Computed values

Zr2NbPd (P4/mmm); r²SCAN; volume 19.3 Å3/atom